DFT results

Pd12PtAu3 (space group P4/mmm) was studied in r2SCAN + SOC, where its m_orb(Pt) for M ∥ c equals 0.208 Bohr magnetons and its Pt orbital magnetic moment (spin quantization axis along a) equals 0.248 Bohr magnetons.
Mg16IrAl12 (space group Cm) was studied in r2SCAN, where its main component Vzz of the EFG tensor at Ir equals -14.5 ×10²¹ V/m², its (Vxx − Vyy)/Vzz at the Ir site equals 0.48, its Ir quadrupolar coupling constant CQ (absolute value) equals 286 MHz and its maximum iridium nuclear quadrupole resonance (NQR) frequency equals 148 MHz.
Pt2AuZn4 (space group Cmmm) was studied in r2SCAN, where its main component Vzz of the EFG tensor at Pt equals -11.5 ×10²¹ V/m², its (Vxx − Vyy)/Vzz at the Pt site equals 0.22, its main component Vzz of the EFG tensor at Au equals 30.6 ×10²¹ V/m², its (Vxx − Vyy)/Vzz at the Au site equals 0.09, its Au quadrupolar coupling constant CQ (absolute value) equals 404 MHz and its maximum gold nuclear quadrupole resonance (NQR) frequency equals 203 MHz.
titanium dibromide (TiBr2) (space group P63mc) was studied in r2SCAN+U+rVV10, where its antiferromagnetic-to-paramagnetic transition temperature equals 21 K and its mean-field transition temperature TMF equals 49 K.
FrCm2F8 (space group C2/m) was studied in HSE06, where its calculated bandgap equals 0.10 eV.
Within r2SCAN, LaIrPdSb2 (space group P4/nmm) is found to have an Ir quadrupolar coupling constant CQ (absolute value) of 177 MHz and a maximum iridium nuclear quadrupole resonance (NQR) frequency of 88.3 MHz.
La3Os2O10 (space group C2/m) was studied in r2SCAN, where its main component Vzz of the EFG tensor at Os equals 25.5 ×10²¹ V/m², its (Vxx − Vyy)/Vzz at the Os site equals 0.04, its Os quadrupolar coupling constant CQ (absolute value) equals 530 MHz and its maximum osmium nuclear quadrupole resonance (NQR) frequency equals 265 MHz.
Within r2SCAN+rVV10 with HSE06 band edges, tetragonal manganese dioxide (101) on top of rhombohedral bismuth telluride (0001) is found to have a VBO (film relative to the substrate) of -1.55 eV and a CBO (film relative to the substrate) of 0.14 eV.
CdIn4P4S (space group R3m) was studied in r2SCAN+rVV10, where its per-axis rms displacement of Cd atoms from equilibrium at 298 K equals 0.127 Å, its per-axis rms displacement of In atoms from equilibrium at 298 K equals 0.107 Å, its per-axis rms displacement of P atoms from equilibrium at 298 K equals 0.102 Å and its per-axis rms displacement of S atoms from equilibrium at 298 K equals 0.111 Å.
Within r2SCAN, HfIrPtZn (space group I-4m2) is found to have an Ir quadrupolar coupling constant CQ (absolute value) of 159 MHz, a maximum iridium nuclear quadrupole resonance (NQR) frequency of 79.3 MHz, a main component Vzz of the EFG tensor at Pt of 13.2 ×10²¹ V/m² and a (Vxx − Vyy)/Vzz at the Pt site of 0.00.
Within r2SCAN + SOC, CoPt2 (space group I4/mmm) is found to have a Co orbital magnetic moment (spin quantization axis along [−0.09 0 1]) of 0.082 Bohr magnetons, a Pt orbital magnetic moment (spin quantization axis along [−0.09 0 1]) of 0.068 Bohr magnetons, a m_orb(Co) for M ∥ [1 0 0] of 0.029 Bohr magnetons and a m_orb(Pt) for M ∥ [1 0 0] of 0.069 Bohr magnetons.
Within r2SCAN, NiAuS2 (space group R-3m) is found to have a main component Vzz of the EFG tensor at Au of -45.3 ×10²¹ V/m² and a (Vxx − Vyy)/Vzz at the Au site of 0.00.
TaFeNiRu (space group Pmmm) was studied in r2SCAN + SOC, where its m_orb(Ni) for M ∥ c equals 0.018 Bohr magnetons.
Within r2SCAN+rVV10, lithium tartrate (C4H4Li2O6) (space group Cc) (at 300 K) is found to have a κ-weighted median phonon group velocity for transport along the most conductive direction of 1.9 km/s.
Ba3SiO (space group Imma) was studied in HSE06 + SOC, where its Seebeck coefficient at zero doping and T = 300 K equals 35 μV/K, its Seebeck coefficient at zero doping and T = 600 K equals 9 μV/K and its Seebeck coefficient at zero doping and T = 900 K equals -8 μV/K.
Pt2VGe (space group Pmma) was studied in r2SCAN, where its largest spin-wave velocity equals 120 km/s.